First-principles data

Formula & System & Functional & Remark & Isotropic La-139 hyperfine coupling constant of the atom with the largest spin density, charge state -1 [MHz] \\
\hline
an O vacancy with 2 La in place of Hf and Zr beside it near the interface of orthorhombic Hf0.5Zr0.5O2(100) on amorphous Al2O3 & 0.0 Å into the amorphous Al2O3 from interface 1 & HSE & one site in one model; this method missed its lab check & 286.4 \\